Q: What does evGW@r2SCAN give for rhombohedral Al5InN4As2 [R3]?
A: The calculated smallest direct gap is 2.925 eV.

Task: estimate the ωB97X result for orthorhombic AlGaAsSb [Pmc21].
Answer: calculated smallest direct gap 5.198 eV

Q: What does rSCAN give for orthorhombic LaO2 [Immm]?
A: The calculated smallest direct gap is 3.435 eV.

Task: estimate the DFT-HSE06 result for tetragonal Al2Sr3O6 [I4/mmm] (pressurized to 6 GPa).
Answer: calculated smallest direct gap 3.886 eV
In the lab, Al2Sr3O6 (Pa-3) at ambient pressure shows a band gap of 6.3 eV.

Q: What does SCAN0 give for BaSrSnO4 [Cmcm]?
A: The calculated smallest direct gap is 5.615 eV.

Task: estimate the N12 result for Li2MgGeSe3S [P1].
Answer: calculated smallest direct gap 2.316 eV

Q: What does TASK give for triclinic GaInCdTe2S2 [P1]?
A: The calculated smallest direct gap is 2.225 eV.

Q: What does DFT (LDA) give for monoclinic Ga2MgSe2Te2 [C2]?
A: The calculated smallest direct gap is 1.449 eV.

Q: What does DFT-HSE06 give for K2NiF4-type ZrBa2O4 ([110]–[001] shear strain: +4.5%)?
A: The calculated smallest direct gap is 4.782 eV, the energy relative to the unstrained cell is 5.134 meV/atom and the shear stress is 2.183 GPa.

Task: estimate the DFT-r2SCAN result for tetragonal Ca3STe2 [I4/mmm].
Answer: calculated smallest direct gap 2.181 eV

Q: What does DFT-r2SCAN give for tetragonal Al3InSb4 [I-42m]?
A: The calculated smallest direct gap is 1.471 eV.

Q: What does vdW-DF3-opt1 give for PNO [Cc] (+3% biaxial strain in the (001) plane, other dimensions held)?
A: The calculated smallest direct gap is 5.387 eV.

Task: estimate the DFT-HSE06 result for InGaAlAs3 [P3m1] (+3% uniaxial strain along [0001], other dimensions held).
Answer: calculated smallest direct gap 0.779 eV

Task: estimate the DFT-r2SCAN result for trigonal CdAgLaSb2 [P3m1].
Answer: calculated smallest direct gap 0.839 eV

Q: What does DFT-r2SCAN give for trigonal Mg5SrAs4 [P-3m1] (in the unit cell of SrMg5P4)?
A: The calculated smallest direct gap is 2.209 eV.

Q: What does GLLB-SC give for tetragonal CdAs2 [I4122]?
A: The calculated smallest direct gap is 1.265 eV.